Simulation summary

According to dielectric-dependent r²SCAN hybrid on r²SCAN geometries, substitutional P on the As site at the As-core 30° Shockley partial in cubic gallium(III) arsenide (F$\bar{4}$3m) (Burgers vector 1/6⟨112⟩, line along ⟨110⟩, glide plane (111), core structure: glide set, with its core atoms paired along the line, one defect per 16.0 Å of line) (remark: the same calculation in r2SCAN missed its lab check in Si) has a segregation energy to the dislocation for charge state 0, sign chosen so that positive means attraction of 0.11 eV.

At the RPBE on PBEsol geometries level, Ge on Au's site at the 1/2⟨110⟩ 60° dislocation in Au (Fm-3m) (Burgers vector 1/2⟨110⟩, line along ⟨110⟩, glide plane (111), one defect per 8.7 Å of line) (remark: the same calculation in r2SCAN missed its lab check in other metals) shows a defect–dislocation interaction energy, with attraction counted as positive of 0.06 eV.

According to dielectric-dependent r²SCAN hybrid on r²SCAN geometries, substitutional O on the Sb site at the Ga-core 90° Shockley partial in cubic gallium antimonide (F$\bar{4}$3m) (Burgers vector 1/6⟨112⟩, line along ⟨110⟩, glide plane (111), core structure: glide set, with the double-period reconstruction, one defect per 17.3 Å of line) (remark: the same calculation in r2SCAN missed its lab check in Si; includes the potential of a charged line, which depends on the cell; an electronic state is unsure) has a defect–dislocation binding energy at midgap E$_F$, q = +1 at the core and q = -1 in the bulk, positive for attraction of 1.09 eV.

At the HSE06 on r²SCAN geometries level, Zn_i at the core of the undissociated 60° dislocation in cubic silicon (Fd$\bar{3}$m) (Burgers vector 1/2⟨110⟩, line along ⟨110⟩, glide plane (111), core structure: glide set, with a 5/7 ring and its core atoms paired along the line, one defect per 15.4 Å of line) (remark: the same calculation in r2SCAN missed its lab check) shows a defect–dislocation binding energy at midgap E$_F$, q = 0 at the core and q = +1 in the bulk, positive for attraction of 1.56 eV, a segregation energy to the dislocation for charge state +1, sign chosen so that positive means attraction of 1.20 eV and a segregation energy to the dislocation for charge state 0, sign chosen so that positive means attraction of 1.73 eV.

According to dielectric-dependent r²SCAN hybrid on r²SCAN geometries, interstitial C atom at the Si-type core of the Frank partial of vacancy character in hexagonal silicon carbide (P6$_3$mc) (4H polytype, Burgers vector 1/4[0001], line along ⟨11-20⟩, fault plane (0001), lowest core structure found, one defect per 12.3 Å of line) (remark: the same calculation in r2SCAN missed its lab check in Si; may include the metastable core's own relaxation) has a segregation energy to the dislocation for charge state 0, sign chosen so that positive means attraction of 5.68 eV.

According to dielectric-dependent r²SCAN hybrid on r²SCAN geometries, substitutional In on the Al site at the Al-core 90° Shockley partial in cubic aluminum arsenide (F$\bar{4}$3m) (Burgers vector 1/6⟨112⟩, line along ⟨110⟩, glide plane (111), core structure: glide set, with the double-period reconstruction, one defect per 16.1 Å of line) (remark: the same calculation in r2SCAN missed its lab check in Si) has a segregation energy to the dislocation for charge state 0, sign chosen so that positive means attraction of 0.34 eV.

At the DFT-PBEsol level, Y on Ta's site at the ⟨100⟩ edge dislocation in Ta (Im-3m) (Burgers vector ⟨100⟩, line along ⟨011⟩, glide plane (011), one defect per 9.3 Å of line) (remark: the same calculation in r2SCAN missed its lab check) shows a defect–dislocation interaction energy, with attraction counted as positive of 2.29 eV.

At the DFT-r2SCAN level, vanadium on the aluminum sublattice at a threading screw dislocation with b = [0001] in hexagonal aluminum nitride (P6$_3$mc) (Burgers vector [0001], line along [0001], lowest core structure found, one defect per 10.0 Å of line) (remark: this method missed its lab check in Si) shows a binding energy to the dislocation (positive = attractive) at a Fermi level 1.18 eV above the VBM of 2.03 eV and a binding energy to the dislocation (positive = attractive) at a Fermi level 3.33 eV above the VBM of 2.38 eV.

According to dielectric-dependent r²SCAN hybrid on r²SCAN geometries, interstitial Ag at the Cd core of the 30° Shockley partial in CdTe (F-43m) (Burgers vector 1/6⟨112⟩, line along ⟨110⟩, glide plane (111), core structure: glide set, unreconstructed, one defect per 18.5 Å of line) (remark: the same calculation in r2SCAN missed its lab check in Si; only the best place tried, as it's hardly bound or is repelled; includes the potential of a charged line, which depends on the cell) has a segregation energy to the dislocation for charge state +1, sign chosen so that positive means attraction of -0.18 eV.

According to DFT-r2SCAN, substitutional Ni on the Ga site at the P core of the Lomer edge dislocation in cubic gallium(III) phosphide (F$\bar{4}$3m) (Burgers vector 1/2⟨110⟩, line along ⟨110⟩, glide plane (001), core structure: 5/7 ring, one defect per 15.4 Å of line) (remark: this method missed its lab check in Si; may be much too strong, as the cell's other dislocations add to the shear; includes the potential of a charged line, which depends on the cell; the crystal between the cell's cores is strongly sheared) has a binding energy to the dislocation (positive = attractive) at a Fermi level 0.34 eV above the VBM of 0.71 eV and a binding energy to the dislocation (positive = attractive) at a Fermi level 1.14 eV above the VBM of 1.14 eV.

At the DFT-r2SCAN level, Te on Ge's site at the 30° Shockley partial in Ge (Fd-3m) (Burgers vector 1/6⟨112⟩, line along ⟨110⟩, glide plane (111), core structure: glide set, with its core atoms paired along the line, one defect per 16.1 Å of line) (remark: this method missed its lab check in Si) shows a binding energy to the dislocation (positive = attractive) at a Fermi level 0.09 eV above the VBM of 0.57 eV and a binding energy to the dislocation (positive = attractive) at a Fermi level 0.23 eV above the VBM of 0.85 eV.

According to DFT-r2SCAN, substitutional P on the B site at the B-core 30° Shockley partial in cubic boron phosphide (F$\bar{4}$3m) (Burgers vector 1/6⟨112⟩, line along ⟨110⟩, glide plane (111), core structure: glide set, with its core atoms paired along the line, one defect per 12.8 Å of line) (remark: this method missed its lab check in Si; includes the potential of a charged line, which depends on the cell) has a binding energy to the dislocation (positive = attractive) at a Fermi level 0.15 eV above the VBM of 1.80 eV and a binding energy to the dislocation (positive = attractive) at a Fermi level 1.15 eV above the VBM of 1.74 eV.

According to RPBE on PBEsol geometries, Ru_Zr at the prismatic ⟨a⟩ edge dislocation in hexagonal zirconium (P6$_3$/mmc) (Burgers vector 1/3⟨11-20⟩, line along [0001], glide plane (1-100), one defect per 10.2 Å of line) (remark: the same calculation in r2SCAN missed its lab check in other metals) has a defect–dislocation interaction energy, with attraction counted as positive of 1.34 eV.

At the HSE06 on r²SCAN geometries level, substitutional As on the Se site at the Zn-core 30° Shockley partial in cubic zinc(II) selenide (F$\bar{4}$3m) (Burgers vector 1/6⟨112⟩, line along ⟨110⟩, glide plane (111), core structure: glide set, unreconstructed, one defect per 16.0 Å of line) (remark: the same calculation in r2SCAN missed its lab check in Si; includes the potential of a charged line, which depends on the cell) shows a segregation energy to the dislocation for charge state -1, sign chosen so that positive means attraction of 0.72 eV.

According to HSE06 on r²SCAN geometries, Si_C at the 90° Shockley partial in cubic carbon (Fd$\bar{3}$m) (Burgers vector 1/6⟨112⟩, line along ⟨110⟩, glide plane (111), core structure: glide set, with the double-period reconstruction, one defect per 10.1 Å of line) (remark: the same calculation in r2SCAN missed its lab check in Si) has a binding energy to the dislocation (positive = attractive) at a Fermi level 0.01 eV above the VBM of 2.66 eV and a binding energy to the dislocation (positive = attractive) at a Fermi level 4.81 eV above the VBM of 3.79 eV.

According to DFT-r2SCAN, Li interstitial at the B-core 90° Shockley partial dislocation in cubic boron arsenide (F$\bar{4}$3m) (Burgers vector 1/6⟨112⟩, line along ⟨110⟩, glide plane (111), core structure: glide set, with the double-period reconstruction, one defect per 13.5 Å of line) (remark: this method missed its lab check in Si; includes the potential of a charged line, which depends on the cell) has a binding energy to the dislocation (positive = attractive) at a Fermi level 0.11 eV above the VBM of 1.02 eV and a binding energy to the dislocation (positive = attractive) at a Fermi level 0.54 eV above the VBM of 1.02 eV.